DFT results

With r²SCAN, we obtain for Mg2LaGe (P4/mmm, no. 123) a distance between the nearest lanthanum and germanium atoms of 3.17 Å and a Mg–Mg nearest-neighbor distance of 3.17 Å.